baddeleyite-type HfO$_2$, $\mathrm{Rh_{i}}$ center, spin magnetic moments of 1 and 0 μB in charge states 0 and -1, respectively / DD-r2SCAN (remark: one charge is never the lowest (negative U); a lower electronic state was found; such values missed their lab check) / Franck–Condon relaxation energy in charge state 0 after a vertical transition from charge state -1: 1.30 eV / Franck–Condon relaxation energy in charge state -1 after a vertical transition from charge state 0: 1.97 eV